Relaxed structures from a DFT study of SiH3Cl adsorbed on Ni/Si-terminated NiSi(111) precovered with 7.8 Ni per nm²

They can include metastable forms and reference structures, such as a clean host or a free molecule. Learned potentials proposed many of the starting structures, and made any amorphous part.

A slab (ClH3Ni51Si49), relaxed in rev-vdW-DF2 with the first 51 atoms held:
104
Lattice="12.2077 0 0 -3.6401 9.4845 0 0 0 25" pbc="T T F"
Si 10.925 0.632 6
Si 5.643 3.794 6
Si 0.36 6.955 6
Ni 10.224 2.833 6.214
Ni 4.942 5.995 6.214
Ni -0.341 9.156 6.214
Si 5.426 0.475 6.349
Si 0.144 3.637 6.349
Si 7.069 6.798 6.349
Si 1.746 1.488 6.425
Si 8.671 4.65 6.425
Si 3.389 7.811 6.425
Ni 3.874 2.291 6.56
Ni -1.409 5.453 6.56
Ni 5.516 8.614 6.56
Si 8.455 1.331 6.774
Si 3.172 4.492 6.774
Si -2.11 7.654 6.774
Ni 6.365 2.25 7.511
Ni 1.083 5.412 7.511
Ni 8.008 8.573 7.511
Ni -0.119 1.743 7.78
Ni 6.806 4.905 7.78
Ni 1.523 8.066 7.78
Si 9.998 2.662 8.517
Si 4.716 5.824 8.517
Si -0.567 8.985 8.517
Ni 2.372 1.702 8.731
Ni 9.297 4.863 8.731
Ni 4.015 8.025 8.731
Si 6.102 0.357 8.942
Si 4.499 2.505 8.866
Si 0.82 3.518 8.942
Si -0.783 5.667 8.866
Si 7.745 6.68 8.942
Si 6.142 8.828 8.866
Ni 8.229 1.16 9.077
Ni 2.947 4.321 9.077
Ni -2.336 7.483 9.077
Si 0.603 0.2 9.291
Si 7.528 3.361 9.291
Si 2.246 6.522 9.291
Ni 10.721 1.119 10.028
Ni 5.438 4.28 10.028
Ni 0.156 7.441 10.028
Ni 4.236 0.612 10.296
Ni -1.046 3.773 10.296
Ni 5.879 6.934 10.296
Si 2.147 1.531 11.033
Si 9.072 4.692 11.033
Si 3.789 7.854 11.033
Ni 6.723 0.583 11.238
Ni 1.446 3.741 11.245
Ni 8.373 6.894 11.216
Si 8.871 1.369 11.434
Si 5.19 2.392 11.394
Si 3.583 4.565 11.44
Si -0.079 5.548 11.42
Si -1.698 7.694 11.433
Si 6.853 8.709 11.414
Ni 0.408 0.041 11.626
Ni 7.332 3.185 11.577
Ni 2.046 6.369 11.622
Si -0.35 2.235 11.795
Si 1.28 8.555 11.79
Si 6.553 5.388 11.868
Ni 9.767 3.144 12.564
Ni -0.803 9.465 12.58
Ni 3.347 2.582 12.726
Ni -1.934 5.74 12.735
Ni 4.471 6.325 12.678
Ni 4.983 8.912 12.708
Si 6.42 0.302 13.508
Si 1.139 3.468 13.53
Si 8.111 6.637 13.476
Ni 5.792 2.505 13.613
Ni 0.486 5.674 13.669
Ni 7.446 8.834 13.664
Ni -0.533 1.927 14.003
Si 7.892 3.249 13.955
Si 4.33 4.222 13.965
Ni 1.097 8.276 14.003
Si 0.946 0.184 14.081
Si 9.589 1.005 14.081
Si 2.525 6.519 14.111
Si -0.98 7.371 14.052
Ni 6.459 5.096 14.217
Si 4.154 1.075 14.404
Si -1.137 4.227 14.429
Si 5.794 7.492 14.408
Ni 2.098 1.968 14.844
Ni 8.967 5.069 14.788
Ni 3.717 8.302 14.819
Ni 7.63 1.311 15.094
Ni 2.41 4.462 15.054
Ni -2.907 7.642 15.079
Ni 4.405 5.988 15.35
Ni 9.627 2.794 15.36
Ni -0.928 9.146 15.379
H 7.519 5.024 15.599
Si 6.005 5.216 16.612
H 4.354 5.809 16.899
Cl 5.948 3.329 17.504
H 6.756 6.079 17.566

A slab (ClH3Ni51Si49), relaxed in rev-vdW-DF2 with the first 51 atoms held:
104
Lattice="12.2077 0 0 -3.6401 9.4845 0 0 0 25" pbc="T T F"
Si 10.925 0.632 6
Si 5.643 3.794 6
Si 0.36 6.955 6
Ni 10.224 2.833 6.214
Ni 4.942 5.995 6.214
Ni -0.341 9.156 6.214
Si 5.426 0.475 6.349
Si 0.144 3.637 6.349
Si 7.069 6.798 6.349
Si 1.746 1.488 6.425
Si 8.671 4.65 6.425
Si 3.389 7.811 6.425
Ni 3.874 2.291 6.56
Ni -1.409 5.453 6.56
Ni 5.516 8.614 6.56
Si 8.455 1.331 6.774
Si 3.172 4.492 6.774
Si -2.11 7.654 6.774
Ni 6.365 2.25 7.511
Ni 1.083 5.412 7.511
Ni 8.008 8.573 7.511
Ni -0.119 1.743 7.78
Ni 6.806 4.905 7.78
Ni 1.523 8.066 7.78
Si 9.998 2.662 8.517
Si 4.716 5.824 8.517
Si -0.567 8.985 8.517
Ni 2.372 1.702 8.731
Ni 9.297 4.863 8.731
Ni 4.015 8.025 8.731
Si 6.102 0.357 8.942
Si 4.499 2.505 8.866
Si 0.82 3.518 8.942
Si -0.783 5.667 8.866
Si 7.745 6.68 8.942
Si 6.142 8.828 8.866
Ni 8.229 1.16 9.077
Ni 2.947 4.321 9.077
Ni -2.336 7.483 9.077
Si 0.603 0.2 9.291
Si 7.528 3.361 9.291
Si 2.246 6.522 9.291
Ni 10.721 1.119 10.028
Ni 5.438 4.28 10.028
Ni 0.156 7.441 10.028
Ni 4.236 0.612 10.296
Ni -1.046 3.773 10.296
Ni 5.879 6.934 10.296
Si 2.147 1.531 11.033
Si 9.072 4.692 11.033
Si 3.789 7.854 11.033
Ni 6.74 0.578 11.22
Ni 1.442 3.731 11.245
Ni 8.36 6.892 11.278
Si 5.204 2.385 11.413
Si 3.579 4.532 11.443
Si -0.08 5.544 11.436
Si -1.713 7.703 11.416
Si 6.854 8.713 11.413
Si 8.883 1.357 11.466
Ni 0.406 0.044 11.61
Ni 7.332 3.183 11.603
Ni 2.049 6.364 11.63
Si -0.367 2.23 11.796
Si 6.558 5.384 11.8
Si 1.304 8.559 11.78
Ni 9.742 3.161 12.59
Ni 4.474 6.301 12.595
Ni -0.783 9.47 12.579
Ni 3.355 2.558 12.727
Ni 5.029 8.887 12.733
Ni -1.955 5.733 12.771
Si 6.459 0.285 13.482
Si 1.147 3.422 13.527
Si 8.11 6.555 13.592
Ni 5.776 2.492 13.661
Ni 0.497 5.655 13.683
Ni 7.497 8.759 13.658
Si -0.934 7.43 13.892
Si 0.963 0.192 14.038
Ni -0.589 1.877 13.991
Si 7.859 3.31 13.99
Si 4.296 4.179 14.049
Ni 6.392 5.058 14.004
Ni 1.157 8.255 13.996
Si 2.577 6.489 14.103
Si -1.136 4.173 14.313
Si 9.613 0.76 14.39
Si 4.189 1.055 14.45
Si 5.83 7.332 14.403
Ni 3.787 8.28 14.813
Ni 2.135 1.962 14.851
Ni 8.979 5.108 15.031
Ni 7.593 1.306 15.073
Ni 2.365 4.454 15.099
Ni -2.826 7.603 15.169
Ni 9.642 2.772 15.332
Ni 4.354 5.953 15.371
Ni -0.921 9.104 15.36
H -1.949 8.233 16.385
Si 9.787 6.232 16.913
Cl 8.982 3.918 17.144
H -1.014 5.92 17.307
H 9.023 6.609 18.143

A slab (ClH3Ni51Si49), relaxed in rev-vdW-DF2 with the first 51 atoms held:
104
Lattice="12.2077 0 0 -3.6401 9.4845 0 0 0 25" pbc="T T F"
Si 10.925 0.632 6
Si 5.643 3.794 6
Si 0.36 6.955 6
Ni 10.224 2.833 6.214
Ni 4.942 5.995 6.214
Ni -0.341 9.156 6.214
Si 5.426 0.475 6.349
Si 0.144 3.637 6.349
Si 7.069 6.798 6.349
Si 1.746 1.488 6.425
Si 8.671 4.65 6.425
Si 3.389 7.811 6.425
Ni 3.874 2.291 6.56
Ni -1.409 5.453 6.56
Ni 5.516 8.614 6.56
Si 8.455 1.331 6.774
Si 3.172 4.492 6.774
Si -2.11 7.654 6.774
Ni 6.365 2.25 7.511
Ni 1.083 5.412 7.511
Ni 8.008 8.573 7.511
Ni -0.119 1.743 7.78
Ni 6.806 4.905 7.78
Ni 1.523 8.066 7.78
Si 9.998 2.662 8.517
Si 4.716 5.824 8.517
Si -0.567 8.985 8.517
Ni 2.372 1.702 8.731
Ni 9.297 4.863 8.731
Ni 4.015 8.025 8.731
Si 6.102 0.357 8.942
Si 4.499 2.505 8.866
Si 0.82 3.518 8.942
Si -0.783 5.667 8.866
Si 7.745 6.68 8.942
Si 6.142 8.828 8.866
Ni 8.229 1.16 9.077
Ni 2.947 4.321 9.077
Ni -2.336 7.483 9.077
Si 0.603 0.2 9.291
Si 7.528 3.361 9.291
Si 2.246 6.522 9.291
Ni 10.721 1.119 10.028
Ni 5.438 4.28 10.028
Ni 0.156 7.441 10.028
Ni 4.236 0.612 10.296
Ni -1.046 3.773 10.296
Ni 5.879 6.934 10.296
Si 2.147 1.531 11.033
Si 9.072 4.692 11.033
Si 3.789 7.854 11.033
Ni 6.711 0.581 11.243
Ni 1.454 3.74 11.241
Ni 8.376 6.899 11.217
Si 8.865 1.376 11.421
Si 5.188 2.394 11.402
Si -0.065 5.545 11.428
Si -1.693 7.684 11.448
Si 6.853 8.716 11.387
Si 3.589 4.554 11.454
Ni 0.416 0.041 11.617
Ni 7.331 3.184 11.583
Ni 2.051 6.366 11.634
Si -0.334 2.235 11.787
Si 1.262 8.548 11.797
Si 6.562 5.393 11.855
Ni 9.784 3.134 12.553
Ni -0.819 9.46 12.593
Ni 3.353 2.586 12.741
Ni -1.921 5.72 12.73
Ni 4.466 6.32 12.673
Ni 4.974 8.93 12.684
Si 6.391 0.262 13.511
Si 1.157 3.477 13.533
Si 8.172 6.635 13.48
Ni 5.798 2.477 13.631
Ni 7.466 8.821 13.602
Ni 0.476 5.677 13.7
Si 7.914 3.201 13.946
Ni -0.497 1.896 13.986
Si 4.352 4.192 14.044
Ni 1.064 8.232 14.003
Si 0.952 0.118 14.109
Si 9.632 0.98 14.073
Si 2.537 6.492 14.149
Si -1.061 7.33 14.14
Ni 6.485 5.061 14.172
Si 5.812 7.467 14.266
Si 4.138 1.041 14.399
Si -1.114 4.188 14.425
Ni 2.084 1.939 14.827
Ni 8.992 5.024 14.763
Ni 3.746 8.271 14.792
Ni 7.664 1.251 15.054
Ni 2.429 4.451 15.085
Ni 9.194 7.626 15.242
Ni 9.649 2.757 15.352
Ni 4.501 6.018 15.374
Ni -0.932 9.124 15.416
H 7.571 4.798 15.561
Si 6.302 5.572 16.522
H 4.695 6.227 16.922
Cl 7.694 7.153 17.123
H 6.45 4.618 17.657
